Calculated properties

[r2SCAN+SOC] Zr2Pt2GaAl in P-6m2, neutral Ga-on-Zr antisite (Ga_Zr), 36 atoms per supercell, pure elements as reference (remark: doubtful: it includes the strain energy of another functional's geometry): defect formation energy = 1.55 eV
[DFT (PBEsol)] TaFe4Au in F-43m, neutral Au vacancy (V_Au), 24 atoms per supercell, pure elements as reference: defect formation energy = 3.00 eV
[PET-OMAD-S (machine-learned potential)] CdHgSSe in Cm, neutral S vacancy (V_S) (site 2 of 4), 32 atoms per supercell, pure elements as reference: defect formation energy = 1.58 eV
[r2SCAN+SOC] Sr2Ca4La in P3m1, neutral Ca vacancy (V_Ca) (next to 6 Ca and 6 Sr), 28 atoms per supercell, pure elements as reference: defect formation energy = 1.23 eV
[HSE06 hybrid DFT] Hf3NbMo2N6 in R3, neutral N vacancy (V_N) (site 1 of 2), 48 atoms per supercell, pure elements as reference (remark: doubtful: it includes the strain energy of another functional's geometry): defect formation energy = 3.46 eV
[PET-OMat-S (machine-learned potential)] CsLaTe2 in R-3m, neutral La vacancy (V_La), 28 atoms per supercell, pure elements as reference: defect formation energy = 7.21 eV
[MACE-MPA-0 (machine-learned potential)] Mo3Rh5 in Amm2, neutral Mo vacancy (site 3 of 3), 32-atom cell, Mo-rich: defect formation energy = 2.31 eV
[DFT (PBEsol)] Sc6Ag5Cu in Immm, neutral Ag vacancy (V_Ag) (next to 6 Ag and 8 Sc), 24 atoms per supercell, pure elements as reference: defect formation energy = 1.51 eV
[HSE06 hybrid DFT] CsO4Br in I4_1/amd, neutral Br vacancy (V_Br), 24 atoms per supercell, pure elements as reference: defect formation energy = 0.30 eV
[HSE06 hybrid DFT] Pd2AuZn in P4/mmm, neutral Au-on-Zn antisite (Au_Zn), 32 atoms per supercell, pure elements as reference (remark: doubtful: it includes the strain energy of another functional's geometry): defect formation energy = 1.49 eV
[DFT (PBEsol)] Hf5ZrC6 in P-3m1, neutral Hf vacancy (V_Hf) (site 1 of 3), 36 atoms per supercell, pure elements as reference: defect formation energy = 9.93 eV
[DFT (PBEsol)] Y3Ni2Zn in P4/mmm, neutral H interstitial, 24-atom cell, from the pure elements: defect formation energy = -0.59 eV